DFT results

At the DFT (PBE) level, nickel(II) oxide (NiO) (R-3m) shows a second-order elastic constant C44 of 93.05 GPa, a largest local spin magnetic moment μ_spin of 1.350 Bohr magnetons, a Poisson's ratio νH in the Hill approximation of 0.328, an aggregate compressional wave velocity VP of 6.632 km/s, a transverse elastic wave velocity in the polycrystal of 3.356 km/s and a Debye temperature from elastic constants of 534.5 K. When it is measured, the ordered moment is 1.8 μB (NaCl type, rhombohedrally distorted, for Ni), the Poisson's ratio is 0.278 (trigonal, single crystal, 296 K, Hill average from single-crystal constants, ultrasonic pulse), the longitudinal speed of sound is 6.58 km/s (trigonal, single crystal, 296 K, Hill average from single-crystal constants, ultrasonic pulse), the transverse speed of sound is 3.651 km/s (trigonal, single crystal, 296 K, Hill average from single-crystal constants, ultrasonic pulse) and the Debye temperature is 579.2 K (trigonal, single crystal, 296 K, from elastic constants, ultrasonic pulse).
At the DFT (PBEsol) level, CoPtSi (F-43m) shows a second-order elastic constant C44 of 60.69 GPa, a Poisson's ratio νH in the Hill approximation of 0.340, an aggregate compressional wave velocity VP of 5.316 km/s, a transverse elastic wave velocity in the polycrystal of 2.616 km/s and a Debye temperature from elastic constants of 367.3 K.
According to PET-MAD-S 1.6 (machine-learned potential), PbCdSe2 (R-3m) has a second-order elastic constant C44 of 28.09 GPa, a Poisson's ratio νH in the Hill approximation of 0.319, an aggregate compressional wave velocity VP of 3.423 km/s, a transverse elastic wave velocity in the polycrystal of 1.766 km/s and a Debye temperature from elastic constants of 198.6 K.
At the DFT (PBEsol) level, L12 Ir3Nb shows a second-order elastic constant C44 of 270.1 GPa.
At the PBE+D3 level, indium monoselenide (InSe) (P6_3/mmc) (B4-type starting model) shows a second-order elastic constant C44 of 17.83 GPa and a total-energy difference E − E_P63/mmc of 173.8 meV atom⁻¹.
At the DFT (PBEsol) level, GaInSb2 (P3m1) shows a second-order elastic constant C44 of 18.98 GPa, a Poisson's ratio νH in the Hill approximation of 0.285, a theoretical Vickers hardness (Hv, empirical model) of 3.491 GPa, an aggregate compressional wave velocity VP of 3.698 km/s, a transverse elastic wave velocity in the polycrystal of 2.027 km/s and a Debye temperature from elastic constants of 212.9 K.
At the PET-OMat-S (machine-learned potential) level, AlFeLa2O6 (R-3) shows a second-order elastic constant C44 of 91.18 GPa.
According to SevenNet-l3i5 (machine-learned potential), TiBiFe2O6 (R3) has a second-order elastic constant C44 of 16.83 GPa, a Poisson's ratio νH in the Hill approximation of 0.391, an aggregate compressional wave velocity VP of 5.213 km/s, a transverse elastic wave velocity in the polycrystal of 2.210 km/s and a Debye temperature from elastic constants of 323.1 K.
According to RPBE, fcc silver has a second-order elastic constant C44 of 35.27 GPa, a Poisson's ratio νH in the Hill approximation of 0.357, an aggregate compressional wave velocity VP of 3.315 km/s, a transverse elastic wave velocity in the polycrystal of 1.561 km/s and a Debye temperature from elastic constants of 197.3 K. In the lab, it shows a C44 of 46.12 GPa (fcc, single crystal, 300 K), a Poisson's ratio of 0.38 (298 K), a longitudinal speed of sound of 3690 m/s (polycrystal), a transverse speed of sound of 1.61 km/s (298 K) and a Debye temperature of 215 K (fcc).
At the rigid-ion Morse (force field) level, Zn4Mg3O7 (R3m) (R3m site ordering, fraction of unlike pairs = 29%) shows a second-order elastic constant C44 of 29.71 GPa.
At the PET-OMAD-S+D3(BJ) (machine-learned potential) level, Si3GeO8 (R-3) shows a second-order elastic constant C44 of 236.9 GPa, a Poisson's ratio νH in the Hill approximation of 0.226, an aggregate compressional wave velocity VP of 10.64 km/s, a transverse elastic wave velocity in the polycrystal of 6.333 km/s and a Debye temperature from elastic constants of 1062 K.
At the PET-OMat-S (machine-learned potential) level, PtRh4Al5 (P4/m) shows a second-order elastic constant C44 of 101.7 GPa, a Poisson's ratio νH in the Hill approximation of 0.317, an aggregate compressional wave velocity VP of 5.707 km/s, a transverse elastic wave velocity in the polycrystal of 2.954 km/s and a Debye temperature from elastic constants of 410.8 K.
At the SevenNet-l3i5 (machine-learned potential) level, TaVC2 (P-6m2) shows a second-order elastic constant C44 of 76.55 GPa and a Poisson's ratio νH in the Hill approximation of 0.375.
According to MACE-MPA-0 (machine-learned potential), Zr3HfS8 (R-3m) has a second-order elastic constant C44 of 28.56 GPa.
At the PET-OMat-S (machine-learned potential) level, MoTiN2 (R-3m) shows a second-order elastic constant C44 of 160.1 GPa, a Poisson's ratio νH in the Hill approximation of 0.362, an aggregate compressional wave velocity VP of 7.794 km/s, a transverse elastic wave velocity in the polycrystal of 3.622 km/s and a Debye temperature from elastic constants of 566.6 K.
According to rev-vdW-DF2, W2MoTa (F-43m) has a second-order elastic constant C44 of 109.6 GPa, a Poisson's ratio νH in the Hill approximation of 0.304, an aggregate compressional wave velocity VP of 5.165 km/s, a transverse elastic wave velocity in the polycrystal of 2.743 km/s and a Debye temperature from elastic constants of 360.5 K.